Simulation summary

## Ge3Bi2Te6 (R3m), -1.6% biaxial strain in the (0001) plane
rev-vdW-DF2 results
near-Fermi-level density of states (DOS, window half-width ≈ 0.4 eV): 0.203 states/eV per atom
strain energy: 3.208 meV per atom
average in-plane normal stress (+ tensile, − compressive): -0.922 GPa

## tetragonal Zr3Hf2Se10 (I4/mmm)
GGA-PBEsol results
remark: doubtful
near-Fermi-level density of states (DOS, window half-width ≈ 0.4 eV): 0.423 states/eV per atom

## hexagonal Nb2TaV3C6 (P-6), under +3.6% shear between [11-20] and [1-100]
GGA-PBE results
near-Fermi-level density of states (DOS, window half-width ≈ 0.4 eV): 0.531 states/eV per atom
strain energy: 2.975 meV per atom
shear stress: 2.350 GPa

## orthorhombic HfMg14Li (Amm2)
revPBE results
near-Fermi-level density of states (DOS, window half-width ≈ 0.4 eV): 0.481 states/eV per atom

## orthorhombic Ni2Co2Si7Ge (Fmm2)
DFT-LDA results
near-Fermi-level density of states (DOS, window half-width ≈ 0.4 eV): 0.219 states/eV per atom

## orthorhombic VMo3S8 (Imm2), under +4.5% shear between [100] and [001]
r²SCAN results
near-Fermi-level density of states (DOS, window half-width ≈ 0.4 eV): 0.229 states/eV per atom

## CoNiSi4 (C2/m)
r²SCAN results
near-Fermi-level density of states (DOS, window half-width ≈ 0.4 eV): 0.177 states/eV per atom

## cubic Cr4NiMgO8 (F-43m)
rSCAN results
remark: doubtful
near-Fermi-level density of states (DOS, window half-width ≈ 0.4 eV): 0.466 states/eV per atom
spin polarisation near the Fermi level: -13.80 %

## cubic Ti4NiMgO8 (F-43m)
GGA-PBEsol results
remark: doubtful
near-Fermi-level density of states (DOS, window half-width ≈ 0.4 eV): 0.551 states/eV per atom

## siderite (iron(II) carbonate) (R-3c), in the ferromagnetic phase
r²SCAN results
near-Fermi-level density of states (DOS, window half-width ≈ 0.4 eV): 0.513 states/eV per atom
spin polarisation near the Fermi level: -100 %
highest spin magnetic moment among all atomic sites: 3.466 Bohr magnetons
measured: FeCO3 (calcite type, R-3c): ordered moment 5 μB (for Fe, neutron diffraction)

## monoclinic VTiNb2S8 (Cm), (001) in-plane biaxial strain of +3%, no out-of-plane cell relaxation
GGA-PBEsol results
near-Fermi-level density of states (DOS, window half-width ≈ 0.4 eV): 0.483 states/eV per atom
spin polarisation near the Fermi level: 28.09 %
highest spin magnetic moment among all atomic sites: 1.094 Bohr magnetons
strain energy: 19.85 meV per atom
average in-plane normal stress (+ tensile, − compressive): 4.682 GPa

## trigonal Al2Cr3Ti3C4 (P-3m1)
GGA-PBEsol results
near-Fermi-level density of states (DOS, window half-width ≈ 0.4 eV): 0.615 states/eV per atom
spin polarisation near the Fermi level: 6.21 %
highest spin magnetic moment among all atomic sites: 0.161 Bohr magnetons

## monoclinic Bi5SbAs6 (Cm)
DFT-LDA results
near-Fermi-level density of states (DOS, window half-width ≈ 0.4 eV): 0.174 states/eV per atom

## monoclinic W2NbTa (P2/m)
GGA-PBEsol results
near-Fermi-level density of states (DOS, window half-width ≈ 0.4 eV): 0.692 states/eV per atom

## CdCo6Ge6 (P6/mmm)
GGA-PBEsol results
near-Fermi-level density of states (DOS, window half-width ≈ 0.4 eV): 0.592 states/eV per atom

## ZrTi2VS8 (P2/m)
GGA-PBEsol results
near-Fermi-level density of states (DOS, window half-width ≈ 0.4 eV): 0.348 states/eV per atom
spin polarisation near the Fermi level: 41.43 %
highest spin magnetic moment among all atomic sites: 0.716 Bohr magnetons

## delta-molybdenum mononitride (P63mc)
DFT-LDA results
near-Fermi-level density of states (DOS, window half-width ≈ 0.4 eV): 0.408 states/eV per atom

## rhombohedral SnMn3N (R-3m), (0001) in-plane biaxial strain of +2.4%, no out-of-plane cell relaxation
GGA-PBE results
near-Fermi-level density of states (DOS, window half-width ≈ 0.4 eV): 0.641 states/eV per atom
highest spin magnetic moment among all atomic sites: 2.515 Bohr magnetons
strain energy: 11.97 meV per atom
average in-plane normal stress (+ tensile, − compressive): 6.048 GPa
measured: unstrained SnMn3N (T1 tetragonal (c/a > 1)): ordered moment 3.5 μB (for Mn, Mn(III) site, approximate, preliminary data, neutron diffraction)

## TaW2MoS8 (Pmm2), +4.5% shear strain between [100] and [001]
GFN1-xTB (tight binding) results
near-Fermi-level density of states (DOS, window half-width ≈ 0.4 eV): 0.280 states/eV per atom
strain energy: 7.211 meV per atom
shear stress: 3.043 GPa

## RuO2 (Pa-3), at 3 GPa
LAK results
near-Fermi-level density of states (DOS, window half-width ≈ 0.4 eV): 0.492 states/eV per atom

## orthorhombic NbV2TiO8 (Cmmm), -1.5% [100] uniaxial strain
SCAN results
near-Fermi-level density of states (DOS, window half-width ≈ 0.4 eV): 0.279 states/eV per atom
spin polarisation near the Fermi level: 98.89 %
highest spin magnetic moment among all atomic sites: 1.400 Bohr magnetons

## tetragonal CuCdZnO3 (P4mm)
DFT-LDA results
near-Fermi-level density of states (DOS, window half-width ≈ 0.4 eV): 0.316 states/eV per atom
highest spin magnetic moment among all atomic sites: 0.000 Bohr magnetons

## orthorhombic BeInN (Cmce)
AM05 results
near-Fermi-level density of states (DOS, window half-width ≈ 0.4 eV): 0.097 states/eV per atom

## Ga5AlN5P (P3m1), at 4 GPa
PBEsol+D3(BJ) results
near-Fermi-level density of states (DOS, window half-width ≈ 0.4 eV): 0.052 states/eV per atom

## HfZr2N3 (C2/m)
optB88-vdW results
near-Fermi-level density of states (DOS, window half-width ≈ 0.4 eV): 0.313 states/eV per atom

## Sn6S (P-31c)
GGA-PBEsol results
remark: doubtful
near-Fermi-level density of states (DOS, window half-width ≈ 0.4 eV): 0.488 states/eV per atom

## Ge2S3Te (Ima2)
GGA-PBE results
near-Fermi-level density of states (DOS, window half-width ≈ 0.4 eV): 0.334 states/eV per atom

## Nb7Co6 (R-3m), +4.5% biaxial strain in the (0001) plane
r²SCAN results
near-Fermi-level density of states (DOS, window half-width ≈ 0.4 eV): 1.059 states/eV per atom

## PdSe2 (Pa-3), +4.5% biaxial strain in the (001) plane
rVV10 results
near-Fermi-level density of states (DOS, window half-width ≈ 0.4 eV): 0.551 states/eV per atom
strain energy: 19.15 meV per atom
average in-plane normal stress (+ tensile, − compressive): 3.521 GPa

## monoclinic Ni7PdGe4Si4 (Pm), +1.6% [001] uniaxial strain
BLYP results
near-Fermi-level density of states (DOS, window half-width ≈ 0.4 eV): 0.317 states/eV per atom

## AlMo3C2 MAX phase, biaxially strained by +1.2% in the (0001) plane
r²SCAN results
near-Fermi-level density of states (DOS, window half-width ≈ 0.4 eV): 0.707 states/eV per atom
strain energy: 4.199 meV per atom
average in-plane normal stress (+ tensile, − compressive): 4.508 GPa

## hexagonal ReZrB4 (P-6m2)
DFT-LDA results
near-Fermi-level density of states (DOS, window half-width ≈ 0.4 eV): 0.296 states/eV per atom